First-principles data

PET-MAD-S 1.6 (machine-learned potential) gives yttrium-site hafnium in CaYIn6 in P4/mmm, No. 123 (substituted fraction x = 1/4) a substitution energy E_sub of 1.49 eV.
DFT (PBEsol) predicts that indium-site scandium in Ni3InN in Pm-3m, No. 221 (substituted fraction x = 1/8) has a substitution energy E_sub of -1.03 eV.
PET-OMat-S (machine-learned potential) predicts that iodine-site sulfur in LiI in Fm-3m, No. 225 (substituted fraction x = 1/27) has a substitution energy E_sub of 0.32 eV.
r2SCAN+rVV10 gives hafnium-site antimony in 1T-HfSe2 (substituted fraction x = 1/9) (remark: doubtful: it includes the strain energy of another functional's geometry) a substitution energy E_sub of 4.48 eV.
vdW-DF3-opt1 gives magnesium-site lithium (site 1 of 2) in Ba5SrMg4 in P4/mmm, No. 123 (substituted fraction x = 1/16) (remark: doubtful: it includes the strain energy of another functional's geometry) a substitution energy E_sub of 0.27 eV.
AM05 predicts that germanium-site cobalt in L12 Ni3Ge (substituted fraction x = 1/8) (remark: doubtful: it includes the strain energy of another functional's geometry) has a substitution energy E_sub of 2.11 eV.
r2SCAN meta-GGA predicts that Cl substituting for S (next to 1 Mo and 2 W) in a sheet of WMoS2Te2 (1 in 12) (remark: doubtful) has a substitution energy E_sub of 1.01 eV.
DFT-LDA predicts that selenium-site sulfur (site 2 of 2) in Mg2Cd2Se3Te in C2, No. 5 (substituted fraction x = 1/12) (remark: doubtful: it includes the strain energy of another functional's geometry) has a substitution energy E_sub of -0.34 eV.
HSE06 hybrid DFT predicts that molybdenum-site titanium in WMoRuNi in Pmm2, No. 25 (substituted fraction x = 1/8) has a substitution energy E_sub of -1.21 eV.
r2SCAN meta-GGA gives platinum-site iridium (next to 12 Pt) in RhPt4 in R-3m, No. 166 (substituted fraction x = 1/28) a substitution energy E_sub of 0.31 eV.
SOGGA gives copper-site gold in Sr2Cu2Zn in C2/m, No. 12 (substituted fraction x = 1/14) (remark: doubtful: it includes the strain energy of another functional's geometry) a substitution energy E_sub of -1.24 eV.
PET-OMat-S (machine-learned potential) predicts that nickel-site cobalt (site 3 of 3) in Pt4PdNi3Ge8 in Cm, No. 8 (substituted fraction x = 1/6) has a substitution energy E_sub of 0.06 eV.